Na2O2Pd (space group Immm, no. 71)
functional: AMSET without the carriers' screening of phonons (r2SCAN's bands fitted to HSE06's, with spin-orbit coupling)
fraction of hole scattering due to polar phonons in the pure crystal at 600 K: 96 %
best-to-worst-axis S²σ ratio at 600 K from AMSET, at the hole concentration that maximises the best-axis S²σ: 17.8
AMSET best-axis power factor S²σ at optimal hole doping at 600 K: 15.3 μW/(cm K²)
AMSET electrical conductivity at 600 K for a hole concentration of 10¹⁹ cm⁻³: 1 S/cm
hole drift mobility μ computed using AMSET at a carrier density of 10¹⁹ cm⁻³ and 600 K: 1 cm²/Vs

CuK2NbS4 (space group Fddd, no. 70)
functional: Boltzmann equation in r2SCAN+rVV10
Wigner coherence term as a fraction of the total lattice thermal conductivity at 300 K (r2SCAN, Boltzmann transport): 19.81 %
κL anisotropy (max/min) at 300 K from the r²SCAN phonon BTE: 3.36
worst-direction phonon thermal conductivity kph at 300 K (Boltzmann transport, r2SCAN): 0.48 W/m·K
average relative linewidth ⟨Γ/ω⟩ at 300 K from the r2SCAN phonon Boltzmann equation: 5.12 %
r2SCAN BTE lattice thermal conductivity at 300 K, averaged over x, y and z: 0.90 W/m·K